Computed values

| Formula | Symmetry | Theory | Energy of formation [eV per atom] |
|---|---|---|---|
| Bi2Ni2O5 | P2_12_12, orthorhombic | r²SCAN+U+rVV10 | -1.19 |
| CdGa4O8Sr | Imm2, orthorhombic | DFT-r2SCAN | -2.12 |